DFT results

P on O's site in ZnInGaO4 (R3m) (ordered model, (3 Ga + 1 Zn)-coordinated O site, charge +1, P relaxed off the site) was studied in DFT-PBEsol (remark: its small supercell probably lowers the symmetry), where its distance from P to Zn (the nearest Zn among the neighbors of P and of its starting site) equals 3.15 Å and its stretching force constant between P and Zn (the nearest Zn among the neighbors of P and of its starting site) equals 0.6 eV/Å².